First-principles data

DFT-LDA gives S at the P position in rock-salt scandium phosphide [#225] (1 of 27 replaced) (remark: doubtful: it includes the strain energy of another functional's geometry) a substitution energy of -1.76 eV.

Stillinger-Weber (force field) predicts that Cd4HgS4Se [Imm2] has a bulk modulus of 60 GPa.

hybrid DFT (HSE06) predicts that Yb4H4BrCl3 [#107] has a bulk modulus of 18 GPa.

hybrid DFT (HSE06) gives Hf4C3(11-20) [#166] (slab thickness = 6.5 Å) a calculated band gap of 0.00 eV.